DFT results

1. hexagonal lanthanum chloride (No. 176): GGA-PBEsol a 7.427 Å, c 4.312 Å, ρ 3.954 g cm⁻³, nearest-neighbor distance averaged over all atoms 2.916 Å [experiment: a = 7.483, c = 4.375 Å, density = 3.84 g/cm³ (anhydrous, given as relative density)]